DFT results

[r2SCAN, of the electrons alone, at long wavelengths] tetragonal Na4SnSe4 (P-421c): birefringence = 0.019, optical refractive index = 2.109
[r2SCAN, of the electrons alone, at long wavelengths] hexagonal Cd(OH)Cl (P63mc): birefringence = 0.065, optical refractive index = 1.838